DFT results

At the PET-OMAD-S (machine-learned potential) level, Pb4SnS5 in I4/mmm shows a formation energy of -0.53 eV atom⁻¹.

At the PBEsol level, alpha-rhombohedral B (shear strain of +1.2% between the [1-100] and [0001] directions) shows a mean NN distance of 1.721 Å, a shortest bond length from B to its first coordination sphere of 1.659 Å and a longest B–X distance (X = first-shell neighbor) of 1.991 Å.